First-principles data

optB88-vdW//rev-vdW-DF2 run on reaction MoCp2Cl2* + Zn* → MoCp2Cl* + ZnCl* on Mo(110) precovered with 14.3 Zn per nm², surface cell area 1.75 nm² (remark: the same calculation in rev-vdW-DF2 missed its lab check on clean surfaces' barriers; the path may rise further; only an estimate, as no saddle converged) finished: Ea relative to separately adsorbed reactants = 0.20 eV